Calculated properties

Calculations on InAlBAs3 (space group Pmn21) with PET-OMAD-S (machine-learned potential) yield a ΔEf of -0.06 eV per atom. With DFT-PBEsol, we obtain for orthorhombic YNi₄Ge (space group Cmmm) a near-Fermi-level density of states (DOS, window half-width ≈ 0.2 eV) of 0.655 states/eV per atom, a GH of 74.19 GPa, a modulus of elasticity (Hill average) of 193.6 GPa, a polycrystalline Poisson's ratio ν (Hill average) of 0.304, a polycrystalline longitudinal sound velocity of 5.705 km/s and a transverse sound velocity vt of the polycrystalline aggregate of 3.025 km/s. With DFT-PBEsol, we obtain for hexagonal CePdBi (space group P6₃/mmc) (using the CePdSb cell parameters) a lowest optical-branch frequency at the BZ center (negative for an imaginary mode) of -74.57 1/cm. With DFT-PBEsol, we obtain for hexagonal Rb₂Ga₂SiGe (space group P6̄m2) (remark: without LO-TO splitting) a highest optical phonon frequency at Γ of 356 1/cm.